Computed values

## Ni at the (10-11)[1-210] symmetric tilt grain boundary in hcp Ru, substituting for Ru, 7.6 solute atoms per nm²
r²SCAN + Landauer transport results
remark: this method missed its lab check on pure metals' clean boundaries; may not be converged
segregation-induced change in GB specific resistance: 0.081 fΩ m²
areal resistance: 0.365 fΩ m²
mean probability of electron backscattering at the interface: 37.2 %
area-normalized Landauer conductance: 1.019 ×10¹⁵ S/m²

## C at the Σ17 (410)[001] symmetric tilt grain boundary in fcc Cu, interstitial dopant, areal concentration 3.79×10¹⁸ m⁻²
PBEsol + Landauer transport results
remark: the same calculation in r2SCAN missed its lab check on pure metals' clean boundaries; may not be converged
segregation-induced change in GB specific resistance: 0.397 fΩ m²
areal resistance: 0.525 fΩ m²
mean probability of electron backscattering at the interface: 37.5 %
area-normalized Landauer conductance: 0.7132 ×10¹⁵ S/m²